Computed values

| Compound | Space group | System | Theory | Result |
|---|---|---|---|---|
| SrPdSb | I41md | (100) surface, 11.2 Å film | SevenNet-l3i5 (machine-learned potential) | surface energy γ 0.58 J m⁻² |
| Ba3HfTiMnO9 | P3m1 | - | DD-r2SCANH | theoretical bandgap 3.37 eV |
| In4NPAs2 | Pm | Sb dopant on a P site (Sb_P), substitution level 1/4 | HSE06 | theoretical electronic gap between occupied and empty levels 0.071 eV |
| GeBi2Te4 | R-3m | Gd dopant on a Bi site (Gd_Bi), substitution level 1/8 | rVV10 | a-axis lattice constant 4.428 Å; c-axis length 42.06 Å; average distance from the dopant site to its 6 nearest neighbors 3.151 Å; atomic volume change ΔΩ/Ω_0 0.150 % |
| PdNiAuIn2 | P3m1 | (11-20) surface, 4.3 Å film | r2SCAN | mean nearest-neighbour distance 2.641 Å; height difference between the highest and lowest nuclei in the film 2.843 Å; closest atom–atom distance 2.621 Å |
| MgRh2Ni | I-4m2 | neutral N interstitial, 32-atom cell | r2SCAN | maximum host-atom displacement 0.158 Å |
| Nb4CuGaC2 | P-6m2 | (11-20) facet, 7.8 Å thick | HSE12s | theoretical bandgap 0.00 eV |
| Pb4SnSe2Te3 | Imm2 | neutral Se vacancy (V_Se) (site 1 of 2), 30-atom host supercell | HSE06 | theoretical largest spacing between adjacent energy levels near the Fermi level 0.458 eV; theoretical electronic gap between occupied and empty levels 0.458 eV |